formula	system	theory	remark	result
TiN(001)/monoclinic HfO2(010)/TiN(001) capacitor with excess oxygen (7.5 atoms/nm²)	O atom (bonded to 1 Al at 1.83 Å and 2 Hf at 2.02 to 2.19 Å; bonded to the added Al; 1.9 Å into the monoclinic HfO2(010) from the electrode's outer plane) at Al on Ti's site (in the electrode's outer plane) in a stack	r2SCAN ΔSCF	atoms' shifts narrowly missed their lab check; one small model of the interface; the oxide's binding energies are probably too high	O 1s XPS peak position in binding energy (E_F = 0, calibrated to one measured peak) 530.15 eV
amorphous In2O3 (a-In2O3)	In atom (bonded to 4 O; 3.39 Å from the defect) at an O vacancy holding two H (charge +2; as one H on metal and a hydroxyl; the missing O was bonded to 4 In; nearest metals In at 2.1 Å, In at 2.1 Å, In at 2.4 Å, In at 2.6 Å and In at 3.5 Å)	HSE06 on r2SCAN geometries	such values missed their lab check, which had only other elements; a learned potential made the glass; the sign means little, as η is near 1	¹¹⁵In quadrupole coupling C_Q (eQV_zz/h) 297 MHz
Al(CH3O)I* → AlI* + CH3O* on D0₂₃ ZrAl3(110) (Al-terminated)	-	harmonic transition-state theory on rev-vdW-DF2	this method missed its lab check on barriers	log10 of the forward rate constant in s⁻¹ at 200 °C 5.0; log10 of the forward rate constant in s⁻¹ at 300 °C 6.2; log10 of the forward rate constant in s⁻¹ at 400 °C 7.1; base-10 logarithm of the per-site reverse rate constant in s⁻¹ at 300 °C and unit coverages 8.8
free-standing (100) slab of polar orthorhombic (Pca21) HfO2 with 4 cation layers	polar axis along c, 2 H2O adsorbed on each surface per 25 Å² cell	r2SCAN+rVV10	not checked against measurements; sensitive to the arrangement of H; the k-mesh can miss a band edge	E_ea averaged over the two sides 1.23 eV
wurtzite ZnO	Sn_Zn–Ag_Zn complex, ground-state structure at each charge state q	DD-r2SCAN	not checked against measurements	relaxation volume for q = +2, E_F at the VBM 19.1 Å^3; charge-state +2 relaxation volume, Fermi level pinned to the conduction band edge 24.0 Å^3; strain derivative of the defect formation energy, dE_f/dε, for biaxial tension in the (001) plane, q = +2, E_F at the VBM -265 meV/%; rate of change of the formation energy with uniaxial-stress tensile strain along [100], q = +2, Fermi energy at the valence band edge, lowest value over orientations -110 meV/%; formation energy change per unit tensile strain under [100] uniaxial stress, highest value over orientations, q = +2, E_F at the valence band maximum -50 meV/%
third transition state in the aqueous cleavage of the Mo-N bond of MoO2(OH)-NHMoO2OH (a cluster model of the oxidised surface of a nitride of Mo) by H2O2 (keeping its O-O bond)	3 further explicit waters, etchant at 1 mol/L, a path on which the metal first binds the new group; at this point: Mo-N breaks	ωB97M-V/SMD//B3LYP-D4	-	WBI(Mo–N_leaving) 0.05; intrinsic atomic orbital (IAO) charge on the Mo center 1.89 e; IAO partial charge of the leaving nitrogen atom -0.93 e
Be-doped SiGe (F-43m, 6.25% of Ge sites substituted, 1.5×10²¹ cm⁻³)	ordered alloy, periodic dopants in charge state q = 0, undoped lattice parameters from r2SCAN, w/o SOC	HSE06 on r2SCAN geometries	this method missed its lab check	calculated Δ(E_C − E_V) on doping for the host-like band edges -0.174 eV
non-crystalline AlN	reaction Al-N + H2S → Al-SH + H-N of one molecule with one Al-N bond, at one 1.84 Å bond chosen for a low-lying TS, where the attacked Al has 4 N neighbors and the leaving N has 4 Al, at 87°, 119° and 125° to the bond	PBE0-D3(BJ) on r2SCAN+rVV10 geometries	not checked against measurements; a learned potential made the glass; other bonds change too; the search is unsure in glasses with a metal	encounter complex energy relative to the infinitely separated molecule and glass 0.78 eV